{"compound": "orthorhombic intermetallic ZrTiNbAu", "space_group": "Cmm2", "method": "r2SCAN", "electronic density of states near the Fermi level (within about 0.4 eV) [states/eV per atom]": 1.004, "maximum zone-centre vibrational frequency of the computational cell [cm-1]": 248.7}
{"compound": "Ta3NbW2Mo2", "space_group": "I4mm", "method": "WC", "electronic density of states near the Fermi level (within about 0.4 eV) [states/eV per atom]": 0.741}
{"compound": "tetragonal intermetallic Ta2V2WRu", "space_group": "P4mm", "method": "LDA", "electronic density of states near the Fermi level (within about 0.4 eV) [states/eV per atom]": 0.698}
{"compound": "Cu3Sn", "space_group": "Immm", "method": "LDA", "electronic density of states near the Fermi level (within about 0.4 eV) [states/eV per atom]": 0.262}
{"compound": "InGeGaTe3", "space_group": "Fmm2", "method": "HISS", "electronic density of states near the Fermi level (within about 0.4 eV) [states/eV per atom]": 0.266}
{"compound": "triclinic Ga4AlInN2As4", "space_group": "P1", "method": "HSE06", "electronic density of states near the Fermi level (within about 0.4 eV) [states/eV per atom]": 0.024, "formation energy referenced to the Cm phases of Ga2AlNAs2 and Ga2InNAs2 [meV per atom]": 6.303}
{"compound": "tetragonal intermetallic MnFeCoNi", "space_group": "I-4m2", "method": "TASK", "electronic density of states near the Fermi level (within about 0.4 eV) [states/eV per atom]": 0.614, "spin polarization ratio near the Fermi energy [%]": -59.68, "largest on-site spin moment [μ_B]": 3.597}
{"compound": "PbGeTe3", "space_group": "P-31m", "method": "LDA", "electronic density of states near the Fermi level (within about 0.4 eV) [states/eV per atom]": 0.442, "maximum zone-centre vibrational frequency of the computational cell [cm-1]": 266.0}
{"compound": "orthorhombic tungsten indium gallium oxide W2InGaO8", "space_group": "Imm2", "system": "4.5 GPa", "method": "PBEsol", "electronic density of states near the Fermi level (within about 0.4 eV) [states/eV per atom]": 0.438}
{"compound": "monoclinic calcium hafnium zirconium antimonide Ca2HfZrSb4", "space_group": "P2/m", "method": "rev-vdW-DF2", "electronic density of states near the Fermi level (within about 0.4 eV) [states/eV per atom]": 0.253}
{"compound": "CoAg7", "space_group": "Fmmm", "method": "PBEsol", "electronic density of states near the Fermi level (within about 0.4 eV) [states/eV per atom]": 0.611, "G_VRH [GPa]": 39.32, "E_Hill [GPa]": 106.8, "largest on-site spin moment [μ_B]": 1.760, "Poisson's ratio (Voigt–Reuss–Hill average)": 0.358, "polycrystalline longitudinal elastic wave velocity vl [km/s]": 4.096}
{"compound": "FeSn", "space_group": "Cmmm", "expt.": "FeSn (B35, P6/mmm): ordered moment 1.5 μB (for Fe, 77 K)", "method": "BEEF-vdW", "electronic density of states near the Fermi level (within about 0.4 eV) [states/eV per atom]": 0.796, "spin polarization ratio near the Fermi energy [%]": -27.30, "largest on-site spin moment [μ_B]": 2.138}
{"compound": "In2Al4N3As3", "space_group": "P3m1", "system": "on the lattice of Ga2Al4N3As3", "method": "PBEsol", "electronic density of states near the Fermi level (within about 0.4 eV) [states/eV per atom]": 0.129}
{"compound": "tetragonal intermetallic Zr4HfGa", "space_group": "P4/mmm", "method": "r2SCAN+rVV10+SOC", "electronic density of states near the Fermi level (within about 0.4 eV) [states/eV per atom]": 1.097}
{"compound": "tetragonal Sc3SiO", "space_group": "P4/mbm", "method": "HSE06", "electronic density of states near the Fermi level (within about 0.4 eV) [states/eV per atom]": 0.358, "maximum zone-centre vibrational frequency of the computational cell [cm-1]": 466.1}
{"compound": "orthorhombic platinum silver boride Pt2AgB", "space_group": "Cmmm", "method": "rev-vdW-DF2", "electronic density of states near the Fermi level (within about 0.4 eV) [states/eV per atom]": 0.355}
{"compound": "orthorhombic calcium nickel silver silicide CaNiAgSi2", "space_group": "F222", "method": "HISS", "electronic density of states near the Fermi level (within about 0.4 eV) [states/eV per atom]": 0.354}
{"compound": "monoclinic hafnium niobium carbide HfNb2C2", "space_group": "C2/m", "method": "LDA", "electronic density of states near the Fermi level (within about 0.4 eV) [states/eV per atom]": 0.337}
{"compound": "Rh3Pd3Zn3InGa2", "space_group": "Cmm2", "system": "at 4 GPa", "method": "r2SCAN", "electronic density of states near the Fermi level (within about 0.4 eV) [states/eV per atom]": 0.320}
{"compound": "orthorhombic intermetallic Au3Ag", "space_group": "Pmm2", "method": "AM05", "electronic density of states near the Fermi level (within about 0.4 eV) [states/eV per atom]": 0.277}
{"compound": "monoclinic cobalt germanide Co5Ge", "space_group": "P2/m", "method": "r2SCAN", "electronic density of states near the Fermi level (within about 0.4 eV) [states/eV per atom]": 0.714, "spin polarization ratio near the Fermi energy [%]": -53.21, "largest on-site spin moment [μ_B]": 1.795}
{"compound": "tetragonal intermetallic LuMgTi4Co6", "space_group": "I4/mmm", "method": "r2SCAN", "remark": "doubtful", "electronic density of states near the Fermi level (within about 0.4 eV) [states/eV per atom]": 0.390, "spin polarization ratio near the Fermi energy [%]": 61.70, "largest on-site spin moment [μ_B]": 1.236}
{"compound": "monoclinic iron aluminum gallium boride Fe4AlGaB4", "space_group": "C2/m", "method": "r2SCAN+SOC", "electronic density of states near the Fermi level (within about 0.4 eV) [states/eV per atom]": 0.228, "largest on-site spin moment [μ_B]": 1.598, "largest absolute orbital contribution to an atom's magnetic moment [μ_B]": 0.012}
{"compound": "tetragonal iridium nickel germanide IrNiGe4", "space_group": "P4/mmm", "method": "PBEsol", "electronic density of states near the Fermi level (within about 0.4 eV) [states/eV per atom]": 0.321, "maximum zone-centre vibrational frequency of the computational cell [cm-1]": 240.2}
{"compound": "tetragonal intermetallic Li2HfZn3", "space_group": "P4/mmm", "method": "PBEsol", "electronic density of states near the Fermi level (within about 0.4 eV) [states/eV per atom]": 0.494}
{"compound": "Ta3AlC2 MAX phase", "system": "+0.5% [0001] uniaxial strain", "method": "PBEsol", "electronic density of states near the Fermi level (within about 0.4 eV) [states/eV per atom]": 0.191, "E_strained − E_unstrained [meV per atom]": 0.345, "applied uniaxial stress (σ > 0 for tension) [GPa]": 1.672}
{"compound": "hexagonal magnesium phosphide MgP", "space_group": "P-62m", "method": "r2SCAN", "electronic density of states near the Fermi level (within about 0.4 eV) [states/eV per atom]": 0.179}
{"compound": "orthorhombic manganese platinum oxide MnPt3O6", "space_group": "Cmmm", "method": "PBEsol", "remark": "not the ground state", "electronic density of states near the Fermi level (within about 0.4 eV) [states/eV per atom]": 0.250, "spin polarization ratio near the Fermi energy [%]": 2.45, "largest on-site spin moment [μ_B]": 4.192}
{"compound": "rhombohedral Ge3In2S6", "space_group": "R3m", "system": "same cell size and shape as Ge3Bi2S6", "method": "vdW-DF2", "electronic density of states near the Fermi level (within about 0.4 eV) [states/eV per atom]": 0.191}
{"compound": "orthorhombic intermetallic BaCaCu4In2", "space_group": "Pmm2", "method": "r2SCAN", "electronic density of states near the Fermi level (within about 0.4 eV) [states/eV per atom]": 0.503, "maximum zone-centre vibrational frequency of the computational cell [cm-1]": 206.7, "formation energy referenced to the Pmma phases of CaCu2In and BaCu2In [meV per atom]": 41.94}
{"compound": "Co2PtNiAlSi", "space_group": "I212121", "system": "-0.5% biaxial strain in the (100) plane", "method": "HSE06", "electronic density of states near the Fermi level (within about 0.4 eV) [states/eV per atom]": 0.493, "E_strained − E_unstrained [meV per atom]": 0.608, "mean biaxial stress (tension positive) [GPa]": -1.493}
{"compound": "cubic platinum gallium germanide PtGaGe", "space_group": "F-43m", "method": "r2SCAN+SOC", "electronic density of states near the Fermi level (within about 0.4 eV) [states/eV per atom]": 0.281}